Calculated properties

Q: What does DFT-LDA give for the (11-20) surface of Sc2In2S in R-3m (5.2 Å film)?
A: The density of states within about 0.2 eV of the Fermi level is 0.954 states/eV per atom.

Task: estimate the DFT (PBEsol) result for a (1 1 0) slab of Ta5WMo4 in P4/mmm (4.5 Å thick film).
Answer: density of states within about 0.2 eV of the Fermi level 1.412 states/eV per atom

Q: What does r2SCAN meta-GGA give for a (1 0 0) slab of Cr3Rh4 in I4/mmm (5.3 Å thick film) (remark: doubtful: the cells may differ in a second way, such as a distortion that only some of them made, so their differences needn't come from the stated change)?
A: The density of states within about 0.2 eV of the Fermi level is 1.113 states/eV per atom.

Q: What does r2SCAN meta-GGA give for a (0 1 0) slab of CaPtAl in Pbcm (7.5 Å thick film) (remark: doubtful)?
A: The density of states within about 0.2 eV of the Fermi level is 0.458 states/eV per atom.

Task: estimate the DFT-LDA result for a (001) film of Sr3Rh4Zn2 (about 8 Å thick (on the ordered crystal's own axes), with Pt for the outermost Rh) (remark: doubtful).
Answer: density of states within about 0.2 eV of the Fermi level 0.747 states/eV per atom

Q: What does DFT (PBEsol) give for Sc2ZrN2 in R-3m?
A: The density of states within about 0.2 eV of the Fermi level is 0.448 states/eV per atom, the shear modulus (Hill average) is 48.04 GPa, the Young's modulus (Hill average) is 129.2 GPa, the elastic constant C11 is 321.8 GPa, the elastic constant C12 is 77.45 GPa and the elastic constant C13 is 53.08 GPa.

Q: What does HSE06 hybrid DFT give for a (10-11) slab of Sc4IrCo2 in R-3m (11.2 Å thick film)?
A: The density of states within about 0.2 eV of the Fermi level is 0.577 states/eV per atom.

Q: What does WC give for a (10-10) slab of Zr2N in P-3m1 (8.5 Å thick film)?
A: The density of states within about 0.2 eV of the Fermi level is 1.274 states/eV per atom.

Q: What does DFT (PBEsol) give for a (1 0 1) slab of La2Pt2Au in P4/mbm (12.1 Å thick film) (remark: doubtful)?
A: The density of states within about 0.2 eV of the Fermi level is 0.583 states/eV per atom.

Q: What does r2SCAN+rVV10 give for the (110) surface of Y3Ru2Ni in P4/mmm (9.5 Å film)?
A: The density of states within about 0.2 eV of the Fermi level is 0.829 states/eV per atom.

Task: estimate the r2SCAN meta-GGA result for the (001) surface of YGeBi in Cmcm (10.4 Å film).
Answer: density of states within about 0.2 eV of the Fermi level 0.432 states/eV per atom

Q: What does HSE06 hybrid DFT give for HfFeGe in P4/nmm?
A: The density of states within about 0.2 eV of the Fermi level is 0.465 states/eV per atom.